compound	space group	theory	cell volume per atom [Å³/atom]
AgCu	P4/mmm	PET-OMAD-S (machine-learned potential)	14.0